harmonic transition-state theory on optB88-vdW//rev-vdW-DF2 gives the elementary step Si2H6_ad → 2 SiH3_ad on Rh(211) with a Cl precoverage of 5.6 × 10¹⁴ atoms/cm² (simulation cell of 1.07 nm² in the surface plane) (remark: the same calculation in rev-vdW-DF2 missed its lab check on clean surfaces' barriers; the path may rise further; any barrier to entering the layer is left out; only an estimate, as no saddle converged) a log₁₀ of the reaction probability per gas-surface collision at 300 °C, without blocking by the layer of -0.7.